Computed values

A surface Mo atom (bonded to 10 Mo, and to O of the adsorbate; 0.1 Å above the adsorbate-free surface's top heavy atom; one of 2 alike) beside reacted MoOCl4 (split into ClMoO (on Mo) and 3 × Cl (on Mo)) on uncovered (110) face of molybdenum (coverage = 0.89/nm2) was studied in RPBE ΔSCF on r²SCAN+rVV10 geometries (remark: its lab check passed, but had no case like this; other products may be lower), where its EB(Mo 3d5/2) (EF = 0, calibrated to one experimental line) equals 227.89 eV and its Mo 3d5/2 binding energy shift relative to the substrate peak equals -0.01 eV.